a-Al2O3-coated a-InGaZnO4, Ga atom (bonded to 4 O at 1.88 to 2.13 Å and 1 N at 1.95 Å; bonded to the added N; 1.1 Å into the amorphous InGaZnO4 from the interface) at an O vacancy with added N (charge 0; spin moment 1 μB; 0.6 Å into the amorphous InGaZnO4 from the interface) in a stack by HSE06 ΔSCF (remark: atoms' shifts narrowly missed their lab check; one small model of the interface; the mean of any spin-split line) → EB(Ga 2p, with defect) − EB(Ga 2p, same atom without defect) -0.27 eV
clean (100) surface of TiN, reaction [C6H3N3]H* + RuO4 → [C6H3N3]ORuO2(OH)* at a full inhibitor layer of benzotriazole (bound by benzotriazole → C6H4N3* + ½ H2; 5.0 per nm²), less one molecule per cell,, lateral cell area: 1.78 nm² by rev-vdW-DF2//r2SCAN+rVV10 (remark: not checked against measurements) → transition-state energy relative to the separated reactants 0.33 eV, reaction energy with the products still adsorbed, referenced to the separated reactants -1.24 eV
Al monovacancy on the mixed Al–Lu termination of L1_2-ordered Al3Lu(111), bulk-terminated surface by RPBE (remark: the same calculation in r2SCAN missed its lab check on pure metals' adatoms; this ideal face wouldn't be stable in equilibrium) → activation energy for migration 1.06 eV, activation energy for diffusion (formation + migration), stoichiometric crystal at 300 °C 1.74 eV, migration barrier counted from the lowest metastable state on its path 0.91 eV
gaseous As(O)H, name: hydridooxoarsenic by B2GP-PLYP-D3(BJ)//ωB97X-D3(BJ) (remark: not checked against measurements) → vertical ionization potential 10.29 eV, adiabatic ionization energy (rearranged cation) 8.19 eV, vertical EA 1.09 eV, adiabatic electron affinity 1.26 eV, vertical detachment energy (VDE) of the anion 1.28 eV
CsCl-type RhBe by PBEsol → cell length a 2.753 Å; vs observed: a = 2.74 Å (B2)
low quartz (silicon dioxide), O–Sn complex (O_i–Sn_Si), q = +2, S = 1, approximate C1 symmetry by HSE06 → N↑ − N↓ summed over all O atoms 1.98 electrons, N↑ − N↓ summed over all Si atoms 0.02 electrons, N↑ − N↓ summed over all Sn atoms 0.00 electrons
bare Pt(111) surface, one impact of a neutral 6.8 eV Xe atom, incidence angle 45° from the surface normal, impact parameters 0.70 and 1.57 Å to two top-layer Pt atoms, slab at 0 K, at peak force on the projectile by r2SCAN (remark: not checked against measurements; one trajectory, not a mean) → potential energy with respect to the substrate at rest and the projectile at infinite separation 3.39 eV
SiO2/Si(110) stack, Si atom (bonded to 3 O at 1.60 to 1.65 Å and 1 Si at 2.31 Å; 1.3 Å from the defect's centre; 2.1 Å into the amorphous SiO2 from the interface) at an O vacancy (charge 0; 2.5 Å into the amorphous SiO2 from the interface) in a stack by HSE06 ΔSCF (remark: atoms' shifts narrowly missed their lab check; one small model of the interface; the frozen core made Si's shifts 12% too large in test molecules; includes this model's interface dipole) → Si 2p core-level shift relative to the mean binding energy inside defect-free Si 2.54 eV
uncoated Cu2O(111) substrate, ordered monolayer of the amine C18H39N (R-NH2 → RNH2*, R = octadecyl), grafting density 3.23 molecules/nm², 1 per simulation cell by rev-vdW-DF2 (remark: this kind of calculation missed its lab check; a non-stoichiometric surface may be more stable; includes a rearrangement of the surface) → SAM thickness (uncoated surface's top atom to molecules' top atom, H atoms excluded) 15.0 Å
gas-phase dissociative electron attachment e⁻ + MoO2(OEt) → MoO(OEt) + O⁻ by ωB97M-V//ωB97X-D3(BJ) (remark: not checked against measurements) → Eth (thermochemical, 0 K) 4.72 eV
single Ru_Al defect in the first atomic layer of CoAl(110) (Al/Co termination) by BEEF-vdW on rescaled rev-vdW-DF2 geometries (remark: the same calculation in rev-vdW-DF2 missed its lab check on pure metals; magnetic, but relaxed without spin) → energy to replace one aluminum atom with ruthenium using the elemental solids as reservoirs 2.05 eV
a free-standing (-111) film of 6 cation layers cut from monoclinic (P21/c) HfO2, bare, doped with 2 Sc for Hf and 1 O vacancy per 44 Å² cell, dopants in the outermost cation layer by PBEsol on r2SCAN+rVV10 geometries (remark: not checked against measurements) → solution energy (taking up bixbyite Sc2O3 and giving off monoclinic HfO2) 0.051 eV per Sc, doping-induced change in the vacuum level difference (dopant-side surface minus opposite surface) -0.79 eV
amorphous gallium zinc oxide with an atomic Ga:Zn ratio of 5:1, O atom (neighbours Ga at 1.85 Å (which has 4 O), Ga at 1.87 Å (4 O), Ga at 2.03 Å (4 O); 2.97 Å from the defect) at an O vacancy (charge +2; the missing O was bonded to 3 Ga and 1 Zn; nearest metals Ga at 1.9 Å, Zn at 2.4 Å, Ga at 2.4 Å, Ga at 2.5 Å and Ga at 3.2 Å) by HSE06 ΔSCF on r2SCAN geometries (remark: not checked against measurements; a learned potential made the glass; without the cell's charged background, about 0.2 eV higher per unit of positive charge) → O 1s core-level shift (CLS) from the mean O binding energy in the pristine film 0.65 eV
formation of [PtCl4]²⁻ from [PtCl3(H2O)]⁻ and Cl⁻ with loss of H2O in aqueous solution by DLPNO-CCSD(T)/CBS//B3LYP-D4 plus ωB97M-V/SMD solvation with no outer waters (remark: the same calculation in ωB97M-V/SMD missed its lab check; the method's mean absolute error on like measurements is 9.5 log units) → base-10 logarithm of the binding constant K at 25 °C 7.2
one Sb atom on free-standing monolayer 1H-MoS2 with O in place of one S of the upper face by HSE06+rVV10 on r2SCAN+rVV10 geometries (remark: not checked against measurements; assumes that the spin changes freely) → top-to-bottom penetration barrier (Eb) from the as-landed adsorbed state 5.47 eV, penetration barrier from below, relative to the landing site 5.33 eV
beta-Si3N4 [P63/m], Pd on Si's site, net spin 2 μB at charge -2 and 1 μB at charge -3 by DD-r2SCAN (remark: other motions may carry the capture; such barriers missed their lab check, and real ones can be far lower) → Marcus activation energy for electron capture by the defect in charge state -2 0.34 eV
Pca2_1 HfO2:(La,Al) with 3.12% La and 3.12% Al on the cation sublattice and 1.56% charge-compensating V_O on the O sublattice, zero pressure, single Hf30LaAlO63 SQS realization, uniform (no nucleation or domain walls) switching via Pbcm with through-plane O displacement past the cations by PBEsol (remark: the same calculation in r2SCAN+rVV10 missed its lab check; real films switch at far lower fields) → forward-switching intrinsic Ec, from the steepest gradient of the energy–polarization path 18.3 MV/cm, intrinsic coercive field from max. dE/dP along the path, backward switching 16.4 MV/cm
reaction of the HF2⁻ anion with In(OH)2(H2O)–NHIn(OH)2(H2O) (model compound for InN) that cleaves the In–N linkage in water, 3 additional explicit H₂O, etchant at 1 mol L⁻¹, path starting with binding of the new group at the metal center by B3LYP-D4/C-PCM (remark: this method missed its lab check; the metal has fewer neighbors than in many solids, so may react far more easily than its film; the metal may hold too few waters; ωB97M-V's barriers on metals are below measured ones; forms with a further bridge, which can be much lower, were left out) → Gibbs free energy increase at 25 °C between the two points that define the ωB97M-V barrier 76.1 kJ mol⁻¹
gas-phase dissociation GeMe(NH2)2 → Ge(NH2)2 + CH3 by ωB97M-V//ωB97X-D3(BJ) (remark: not checked against measurements) → BDE at 0 K 0.98 eV
bare Mo(110) surface, reaction C5H14NSi* + H2O → SiMe3(NMe2) + OH* at a full inhibitor layer of (dimethylamino)trimethylsilane (bound by SiMe3(NMe2) → SiC5H14N* + ½ H2; 2.0 per nm²), A = 1.54 nm², P = 10 Pa by transition-state theory on optB88-vdW//r2SCAN+rVV10 (remark: r2SCAN+rVV10 missed its lab check on layers' densities and losses) → log kb (base 10, backward reaction, s⁻¹) at 250 °C 3.9, Ea,des of the gaseous product at 250 °C (Arrhenius) 1.16 eV, log10(k_des/s⁻¹) of the gaseous product at 250 °C 7.8, log10 of the probability of reaction per gas-surface collision at 250 °C -4.2
gaseous AlCl2(OH2), name: aquadichloroaluminium by CCSD(T)//ωB97X-D3(BJ) (remark: not checked against measurements) → vertical ionization potential 7.77 eV, adiabatic ionization energy 6.27 eV, vertical EA 1.02 eV, AEA (anion consists of loosely bound fragments) 1.96 eV, E(neutral) − E(anion) at the optimised anion geometry (weakly bound fragments) 3.33 eV
amorphous indium gallium zinc oxide with an atomic ratio of In:Ga:Zn = 1:3:2, O atom (bonded to 2 Ga and 2 Zn; 2.91 Å from the defect) at an O vacancy (charge 0; the missing O was bonded to 1 Ga and 3 Zn; nearest metals Zn at 1.4 Å, Ga at 1.6 Å, Zn at 2.0 Å, Zn at 2.0 Å and Ga at 3.1 Å) by r2SCAN (remark: such values missed their lab check; a learned potential made the glass; the sign means little, as η is near 1) → ¹⁷O QCC (C_Q) 2.60 MHz, electric-field-gradient (EFG) asymmetry η 0.94
amorphous InGaZnO4 quenched at 270 K/ps, Ga atom (bonded to 4 O; 3.45 Å from the defect) at an O vacancy (charge 0; the missing O was bonded to 1 In, 1 Ga and 2 Zn; nearest metals In at 1.6 Å, Zn at 1.8 Å, Ga at 2.3 Å, Zn at 2.8 Å and Ga at 3.4 Å) by r2SCAN (remark: not checked against measurements; a learned potential made the glass; with the core hole its sign may differ) → Ga 1s binding energy shift in the initial-state approximation, relative to the Ga mean in the pristine film 0.15 eV, Ga 1s BE shift (initial state only, same atom, defective minus pristine) 0.07 eV
aqueous conversion of [La(NH3)(H2O)7]³⁺ (square antiprismatic, singlet) to [La(NH3)(H2O)8]³⁺ (tricapped trigonal prismatic, singlet), balanced with H2O(l) by ωB97M-V/SMD//B3LYP-D4 with 12 explicit outer waters and a learned potential's vibrations (remark: not checked against measurements; unsure by about 10 kJ/mol) → ΔG°(25 °C) 17.0 kJ mol⁻¹
amorphous indium gallium zinc oxide with an atomic ratio of In:Ga:Zn = 2:2:1, O atom (bonded to 2 In and 1 Ga; 3.73 Å from the defect) at interstitial H (charge -1; as a hydroxyl; nearest metals Ga at 2.3 Å, In at 2.7 Å, Ga at 2.9 Å, In at 2.9 Å and Ga at 2.9 Å) by r2SCAN (remark: not checked against measurements; a learned potential made the glass; metals trap two of the electrons, and in HSE06 such forms are almost never as stable as charge +1; without the cell's charged background, about 0.2 eV higher per unit of positive charge; with the core hole its sign may differ) → O 1s binding energy shift in the initial-state approximation, relative to the O mean in the pristine film -0.11 eV, O 1s BE shift (initial state only, same atom, defective minus pristine) -0.01 eV
thermal ALD of NiSi on Ni/Si-terminated NiSi(111) from Ni(tmeda)Cl2, then SiH2Cl2, doses: 10 Pa for 2 s then 100 Pa for 10 s, with 5 s purges, tmeda: tetramethylethylenediamine by a mean-field microkinetic model on rev-vdW-DF2 (worse than guessing on published processes) (remark: this model missed its lab check; growth from the precursor alone may be false; the model has no sink for the precursor's carbon, so any that stays limits growth; some by-products' volatility is assumed; self-limited growth; the amount may depend on the film's assumed reach) → net growth per cycle (GPC) of Ni at 400 °C 9.7 atoms/nm², net growth per cycle (GPC) of Si at 400 °C 9.4 atoms/nm²
RuO4 adsorbed on a freestanding MoS2 monolayer with one S vacancy per 16 top-layer S sites, associative (non-dissociative) adsorption at 0.72 nm⁻² by r2SCAN+rVV10 (remark: not checked against measurements; at best metastable, as a reacted form is lower in r2SCAN+rVV10) → binding energy to the surface (negative if bound) -0.45 eV
one Li atom on free-standing monolayer 1T-PtS2 with one S vacancy in the upper face by rev-vdW-DF2 on r2SCAN+rVV10 geometries (remark: the same calculation in r2SCAN+rVV10 missed its lab check) → maximum binding energy over all sites, relative to the free atom (positive = bound) 2.77 eV, saddle-point energy for passing through, measured from the free-atom limit -0.82 eV, energy relative to an adatom on the pristine sheet at its deepest site -0.66 eV, energy relative to an adatom on the pristine sheet at the transition state for passing through 1.30 eV
Al2Sc [Fd-3m], interstitial Cl by r2SCAN (remark: not checked against measurements) → formation energy relative to the most stable Cl site in the extreme Al-rich limit, where a native defect has zero formation energy 1.66 eV, formation energy relative to the most stable Cl site in the extreme Sc-rich limit, where a native defect has zero formation energy 1.48 eV, relative formation energy of Cl (most stable site = 0) at chemical potentials midway between the two limits 0.94 eV
isolated neutral Cr–Mo atom pair, lowest potential curve found, separated-atom asymptote set to zero by scalar-relativistic LDA (remark: not checked against measurements) → interaction energy at a separation of 0.6 Å 932.2 eV, interaction energy at a separation of 0.7 Å 518.8 eV, interaction energy at a separation of 0.8 Å 284.9 eV, interaction energy at a separation of 0.9 Å 159.5 eV, interaction energy at a separation of 1 Å 89.96 eV, interaction energy at a separation of 1.1 Å 49.69 eV
wurtzite gallium(III) nitride, Mo in an interstitial position (Mo_i), M_tot = 3 μ_B at q = +3, M_tot = 2 μ_B at q = +2 by HSE06 (remark: from an extrapolated curve; such barriers missed their lab check, and real ones can be far lower) → classical electron-capture energy barrier from the crossing of the configuration-coordinate curves, initial charge +3 0.42 eV
Rh(acac)(CO)2 adsorbed on Rh(111) precovered with 5.1 O per nm², 1.57 nm² cell, acac: acetylacetonate by RPBE//rev-vdW-DF2 (remark: the same calculation in rev-vdW-DF2 missed its lab check on clean surfaces) → ΔE_ads (negative for stable adsorption) 0.11 eV, ΔE_ads relative to the clean surface (positive = weaker adsorption) 0.78 eV